DFT results

* GaHfIr<sub>2</sub> [Fmmm]: PET-OMat-S (machine-learned potential) shear modulus (Hill average) 80.06 GPa, Young's modulus (Hill average) 213.4 GPa, elastic constant C11 272.7 GPa, elastic constant C12 192.7 GPa, elastic constant C13 170.7 GPa, elastic constant C33 304.3 GPa
* Co<sub>2</sub>FeMn [I-4m2]: SevenNet-l3i5 (machine-learned potential) shear modulus (Hill average) 100.1 GPa, Young's modulus (Hill average) 253.3 GPa, elastic constant C11 268.9 GPa, elastic constant C12 171.0 GPa, elastic constant C13 150.9 GPa, elastic constant C33 186.4 GPa
* SSeV<sub>2</sub> [Pmc2<sub>1</sub>]: PET-OMat-S (machine-learned potential) shear modulus (Hill average) 55.53 GPa, Young's modulus (Hill average) 140.3 GPa, highest zone-centre vibration of the computed cell 360.9 cm⁻¹, energy of mixing from VS and VSe in the Pnma structure 28.89 meV/atom, Poisson's ratio (Hill average) 0.264, longitudinal speed of sound in a polycrystal 5.394 km/s
* As<sub>3</sub>In<sub>6</sub>P<sub>2</sub>Sb [Pmm2]: DFT-PBEsol shear modulus (Hill average) 27.04 GPa, Young's modulus (Hill average) 69.90 GPa, Poisson's ratio (Hill average) 0.292, Vickers hardness (empirical estimate) 4.084 GPa, longitudinal speed of sound in a polycrystal 4.140 km/s, transverse speed of sound in a polycrystal 2.242 km/s
* CoMn<sub>4</sub>Ni<sub>3</sub> [Fmm2]: MEAM (force field) (remark: not the ground state) shear modulus (Hill average) 59.74 GPa, Young's modulus (Hill average) 159.5 GPa, highest zone-centre vibration of the computed cell 264.2 cm⁻¹, energy of mixing from MnCo and MnNi in the Pmma structure 0.336 meV/atom, Poisson's ratio (Hill average) 0.335, longitudinal speed of sound in a polycrystal 5.457 km/s
* IrO<sub>7</sub>Y<sub>3</sub> [C222<sub>1</sub>]: SevenNet-l3i5 (machine-learned potential) (remark: not the ground state) shear modulus (Hill average) 61.28 GPa, Young's modulus (Hill average) 160.6 GPa, Poisson's ratio (Hill average) 0.310, longitudinal speed of sound in a polycrystal 5.875 km/s, transverse speed of sound in a polycrystal 3.084 km/s, elastic Debye temperature 432.6 K
* MnS<sub>6</sub>Te<sub>2</sub> [C2/m]: rVV10 shear modulus (Hill average) 12.92 GPa, Young's modulus (Hill average) 34.27 GPa, largest spin moment on one atom 2.754 μB, Poisson's ratio (Hill average) 0.326
* HfLaO<sub>6</sub>Sb [P312]: SevenNet-l3i5 (machine-learned potential) shear modulus (Hill average) 52.06 GPa, Young's modulus (Hill average) 137.1 GPa, elastic constant C11 240.8 GPa, elastic constant C12 119.9 GPa, elastic constant C13 84.30 GPa, elastic constant C33 134.4 GPa